Calculated properties

With r2SCAN+U, we obtain for Bi4MnFe3O12 (P1) a theoretical density of 8.27 g/cm^3 and an E_compound − E_competing phases of 17 meV per atom.

With r2SCAN meta-GGA, we obtain for TmMn4Si2 (Cmmm) a theoretical density of 6.94 g/cm^3, an E_compound − E_competing phases of 31 meV per atom and a Fermi-level density of states of 0.33 per eV per atom.

With rev-vdW-DF2, we obtain for PtThSe2 (P3m1) a theoretical density of 9.51 g/cm^3 and an E_compound − E_competing phases of 234 meV per atom.

With r2SCAN meta-GGA, we obtain for Ni2N (P4/mmm) a theoretical density of 7.79 g/cm^3, an E_compound − E_competing phases of 95 meV per atom, an E_coh of 4.61 eV atom⁻¹ and a Fermi-level density of states of 0.66 per eV per atom.

With r2SCAN meta-GGA, we obtain for FeCoB2 (Pmc21) a theoretical density of 7.27 g/cm^3, an E_compound − E_competing phases of 41 meV per atom, an E_coh of 5.66 eV atom⁻¹ and a Fermi-level density of states of 0.32 per eV per atom.

With r2SCAN meta-GGA, we obtain for Hf2CuN (Cmcm) a theoretical density of 12.55 g/cm^3, an E_compound − E_competing phases of 44 meV per atom, an E_coh of 6.40 eV atom⁻¹ and a Fermi-level density of states of 0.35 per eV per atom.

With r2SCAN meta-GGA, we obtain for Ti3GeC2 (P63/mmc) a theoretical density of 5.42 g/cm^3, an E_compound − E_competing phases of -9 meV per atom, an E_coh of 6.47 eV atom⁻¹ and a Fermi-level density of states of 0.33 per eV per atom. When it is measured, the density is 5.55 g/cm³ (theoretical density from lattice parameters).

With r2SCAN+rVV10, we obtain for Tl3PmS3 (P21/m) a theoretical density of 6.85 g/cm^3 and an E_compound − E_competing phases of -1 meV per atom.

With r2SCAN meta-GGA, we obtain for Pt2ZrIn (Fm-3m) a theoretical density of 13.69 g/cm^3, an E_compound − E_competing phases of 57 meV per atom, an E_coh of 5.76 eV atom⁻¹ and a Fermi-level density of states of 0.52 per eV per atom.

With r2SCAN meta-GGA, we obtain for ullmannite-type IrSbS a theoretical density of 10.26 g/cm^3, an E_compound − E_competing phases of -110 meV per atom and an E_coh of 4.80 eV atom⁻¹. Experimentally, it has a density of 10.45 g/cm³ (pyrite type, 298 K, ordered, X-ray density).

Calculations on Gd3Os (Pnma) with r2SCAN meta-GGA yield a theoretical density of 10.06 g/cm^3, an E_compound − E_competing phases of -7 meV per atom and a Fermi-level density of states of 0.68 per eV per atom.

Calculations on Hf3CoN (Cmcm) with r2SCAN meta-GGA yield a theoretical density of 13.10 g/cm^3, an E_compound − E_competing phases of -22 meV per atom, an E_coh of 6.78 eV atom⁻¹ and a Fermi-level density of states of 0.35 per eV per atom.